Simulation summary

[r²SCAN on r²SCAN+rVV10 geometries] Mo(110) with one threefold-site O atom per two top-layer Mo atoms (2×1 periodicity), surface Mo atom (bonded to O and 9 Mo, and to N and 2 F of the adsorbate; 0.9 Å below the adsorbate-free surface's top heavy atom) beside reacted NF3 (split into N (on Mo) and 3 × F (on Mo)), areal coverage of 0.89 per square nanometer (remark: other products may be lower): ground-state partial charge on Mo from Bader analysis = 1.13 e, Bader atomic charge q(Mo) in the core-hole final state, hole charge counted = 0.68 e